Simulation summary

r²SCAN ΔSCF run on InGaZnO₄ with an amorphous structure, In atom (with a share of the trapped electrons; neighbours O at 2.32, 2.37 and 2.51 Å; nearest metal Zn at 3.05 Å; 3.56 Å from the defect) at interstitial H (charge -1; as a hydroxyl; nearest metals Ga at 2.4 Å, In at 2.6 Å, Ga at 2.7 Å, Zn at 2.8 Å and In at 3.3 Å) (remark: not checked against measurements; a learned potential made the glass; it may ionize in a larger cell; metals trap two of the electrons, and in HSE06 such forms are almost never as stable as charge +1; without the cell's charged background, about 0.2 eV higher per unit of positive charge) finished: ΔE_B(In 3d) with respect to the pristine-film In average = -0.31 eV